Simulation summary

With r2SCAN, we obtain for Co4 Pd1(11-20) surface [R-3m] (8.9 Å thick film) a γ_surf of 2.06 J m⁻². Calculations on Cu1 Mg3 Sc4(110) surface [P4/mmm] (6.9 Å thick film) with HSE06 (remark: doubtful: it includes the strain energy of another functional's geometry) yield a γ_surf of 1.20 J m⁻². With PBEsol, we obtain for Ba2 Bi1(100) surface [I4/mmm] (7.8 Å thick film) a γ_surf of 0.47 J m⁻². Calculations on H1 In1 K1 Sb1(11-20) surface [R3m] (9.1 Å thick film) with HISS (remark: doubtful: it includes the strain energy of another functional's geometry) yield a γ_surf of 0.42 J m⁻². With r2SCAN, we obtain for Au3 Ti1 Zn2(110) surface [P4/mmm] (6.5 Å thick film) a γ_surf of 1.16 J m⁻². With r2SCAN, we obtain for the (101) surface of PdAg4Zn5 [P4/mmm] (9.1 Å film) a γ_surf of 1.22 J m⁻². With HSE06, we obtain for Hf1 Sb2(101) surface [I4/mcm] (9.0 Å thick film) (remark: doubtful: it includes the strain energy of another functional's geometry) a γ_surf of 0.75 J m⁻². Calculations on Al1 Ga2 In2 Sb5(100) surface [I-4m2] (4.4 Å thick film) with PET-OMat-S+D3(BJ) (machine-learned potential) yield a γ_surf of 0.54 J m⁻². Calculations on Ba2 Se3(001) surface [P-1] (6.5 Å thick film) with r2SCAN yield a γ_surf of 0.29 J m⁻². With PET-OMAD-S (machine-learned potential), we obtain for Au2 Sb1 Sn2(010) surface [Cmc2_1] (18.8 Å thick film) a γ_surf of 0.54 J m⁻². With LDA, we obtain for Fe1 O1 Pd1 Te1(100) surface [P4/nmm] (7.7 Å thick film) (remark: doubtful: it includes the strain energy of another functional's geometry) a γ_surf of 0.97 J m⁻². Calculations on Br3 K1(11-20) surface [R-3m] (10.6 Å thick film) with r2SCAN yield a γ_surf of 0.09 J m⁻². Calculations on Cu1 Hf4 Zn1(101) surface [P4/mcc] (3.9 Å thick film) with PBEsol yield a γ_surf of 1.96 J m⁻². Calculations on As1 Cu1 Mg1(10-10) surface [P6_3mc] (17.7 Å thick film) with PET-OMat-S (machine-learned potential) yield a γ_surf of 0.97 J m⁻². With PBEsol, we obtain for Ba1 F8 Sn2 V1(010) surface [P-1] (5.5 Å thick film) a γ_surf of 0.19 J m⁻². Calculations on Al4 Ga1 P2 Sb3(010) surface [Cm] (8.3 Å thick film) with HSE06 yield a γ_surf of 0.64 J m⁻².